1. HfIrMgPt [I-4m2]: r2SCAN shear modulus μ 85.2 GPa, Young's modulus 222 GPa, Poisson coefficient 0.30, calculated density 15 g/cc, bulk modulus (K) 189 GPa, universal anisotropy factor A_U 0.44
2. Co4ScZr [F-43m]: r2SCAN with spin–orbit coupling μ_orb of Sc (spins ∥ a) -0.011 μB, μ_orb of Zr (spins ∥ a) -0.015 μB, μ_orb of Co (spins ∥ a) 0.067 μB
3. As2BaNi3 [C2/m]: r2SCAN principal component of the electric field gradient at the barium site -8.77 ×10²¹ V/m², electric field gradient asymmetry η at the barium nucleus 0.35, magnitude of the Ba quadrupole coupling constant 50.0 MHz, frequency of the uppermost Ba NQR line 25.5 MHz
4. Ba3Nb2O9Sn [P-3m1]: r2SCAN mean Bader charge on barium atoms 1.60 e, mean Bader charge on tin atoms 1.50 e, mean Bader charge on niobium atoms 2.79 e, mean Bader charge on oxygen atoms -1.32 e
5. As2Ni5O12 [C2]: r2SCAN+U magnetic moment 0.11 Bohr magnetons per atom
6. Ag2Bi2La [Cmcm]: r2SCAN+rVV10 V/N 25.8 Å³/atom
7. ZnFe(O2)F5 [Imma]: r2SCAN+U shifted to the HSE06 gap real part of the refractive index for E ∥ a at 589 nm 1.49, refractive index along the b axis at 589 nm 1.52, refractive index along the c axis at 589 nm 1.53
8. AgH6KPt [P312]: r2SCAN mean atoms-in-molecules (AIM) basin volume for K 22.7 Å³, mean atoms-in-molecules (AIM) basin volume for Pt 21.8 Å³, mean atoms-in-molecules (AIM) basin volume for Ag 22.6 Å³, mean atoms-in-molecules (AIM) basin volume for H 8.5 Å³
9. C17H14BrNO4 [P-1]: r2SCAN+rVV10 electron effective mass m_n* (density of states) 12 m_e, N_c at 300 K 1e+21 cm⁻³, gap to the next-higher conduction band 0.00 eV, m_h* 10 m_e, hole density-of-states effective mass 11 m_e, N_v at 300 K 8.8e+20 cm⁻³
10. Sc2CoNi3 [P63/mmc]: r2SCAN Co–Ni nearest-neighbor distance 2.42 Å, Sc–Ni nearest-neighbor distance 2.82 Å
11. Ca3ScIn4 [P4/mmm]: r2SCAN real relative permittivity (n² − k²) at 633 nm -5.7, Im(ε) at 633 nm 18
12. K2Li14O14Pb3 [Immm]: r2SCAN B_0 79 GPa
13. Mg2Ni2In [C2/c]: r2SCAN Ni–Ni nearest-neighbor distance 2.29 Å, Ni–In nearest-neighbor distance 2.53 Å, Mg–Ni nearest-neighbor distance 2.71 Å
14. Ag7LaZn5 [Imm2]: r2SCAN 5d-projected electron count per La site in the occupied bands 2.7, centre of gravity of the occupied La 5d states with respect to the Fermi energy -2.26 eV, 4f-projected electron count per La site in the occupied bands 0.2, centre of gravity of the occupied La 4f states with respect to the Fermi energy -2.23 eV, 4d-projected electron count per Ag site in the occupied bands 9.8, centre of gravity of the occupied Ag 4d states with respect to the Fermi energy -5.09 eV
15. AgPSe [Pnma]: r2SCAN B_0 53 GPa
16. MgRuSc4 [P4/mmm]: r2SCAN D(E_F) 0.64 per eV per atom